Formula  Space group  System  Theory  Bond distance r_In–As (bond with the largest elongation, shear strain 0%) [angstrom]  Bond distance r_In–As (bond with the largest elongation, shear strain 1.4%) [angstrom]  Bond distance r_In–As (bond with the largest elongation, shear strain 3.5%) [angstrom]  Bond distance r_In–As (bond with the largest elongation, shear strain 7%) [angstrom]  Bond distance r_In–As (bond with the largest elongation, shear strain 10.5%) [angstrom]  Bond distance r_In–As (bond with the largest elongation, shear strain 14%) [angstrom]
indium arsenide (InAs)  No. 216  in shear on (111) along [-1-12], other stresses relaxed  r2SCAN meta-GGA  2.646  2.646  2.647  2.651  2.657  2.667